Calculated properties

r2SCAN+rVV10 gives Ba2SmMgN3 (#11) a volumetric mass density of 5.40 g cm⁻³, an energy above the convex hull of competing phases of 59 meV per atom and a total DOS at the Fermi energy of 0.03 per eV per atom.
r2SCAN gives Sr2Cu2IrO5 (Cmmm) a volumetric mass density of 7.00 g cm⁻³, an energy above the convex hull of competing phases of 120 meV per atom, a cohesive energy of 4.86 eV atom⁻¹ and a total DOS at the Fermi energy of 0.26 per eV per atom.